r2SCAN with HSE06 band edges predicts that an iron-on-copper substitution (Fe_Cu) in Ca1 Cu2 O4 (I4₁/a, #88) has a donor ionization energy (+/0) of 0.56 eV.

r2SCAN with HSE06 band edges predicts that a missing oxygen atom (v_O) in ordered Mg₀.₅Cd₀.₅O (R3̄m, #166) (remark: further charges may be stable) has a donor ionization energy (+/0) of 0.58 eV.

r2SCAN with HSE06 band edges predicts that interstitial H in LiTiF5 (C2/c) has a donor ionization energy (+/0) of 1.00 eV and a (0/-) charge transition level below the CBM of 0.16 eV.

r2SCAN with HSE06 band edges predicts that a missing tungsten atom (v_W) in N3 Sc1 W1 (P2₁/m, #11) (remark: further charges may be stable) has a (0/-) charge transition level below the CBM of 0.40 eV.